Calculated properties

| compound | system | method | result |
|---|---|---|---|
| layered hexagonal polymorph of GaN (kept unbuckled) with scandium on 16.7% of all metal sites and every other basal plane left dopant-free | Ga₄₀Sc₈N₄₈ periodic cell, no epitaxial constraint, relaxed lattice | r2SCAN+rVV10 | cell volume normalised by the number of cation sites 22.72 Å³; axial ratio 1.355 |
| antipolar orthorhombic (Pbca) Hf₀.₅Zr₀.₅O₂ doped with 3.12 cat.% Ca, charge-compensated by oxygen vacancies on 1.56% of the O sites | film constrained in plane to the (111) net of the polar phase, biaxially strained by +3%, own lowest-energy orientation, alloy modeled by one Zr₁₆Hf₁₅CaO₆₃ SQS | r2SCAN+rVV10 | cell volume normalised by the number of cation sites 34.78 Å³; mean in-plane stress (tensile positive) 10.4 GPa |
| P21/c ZrO₂ | lattice-matched to the polar phase's (111) plane under +3% biaxial strain, in its own preferred orientation by energy | r2SCAN+rVV10 | cell volume normalised by the number of cation sites 34.38 Å³; mean in-plane stress (tensile positive) 1.0 GPa |
| antipolar orthorhombic (Pbca) ZrO₂ doped with 3.12 cat.% Ca, charge-compensated by oxygen vacancies on 1.56% of the O sites | film constrained in plane to the (001) net of the polar phase, biaxially strained by +1%, own lowest-energy orientation, alloy modeled by one Zr₃₁CaO₆₃ SQS | r2SCAN+rVV10 | cell volume normalised by the number of cation sites 34.09 Å³; mean in-plane stress (tensile positive) 2.7 GPa |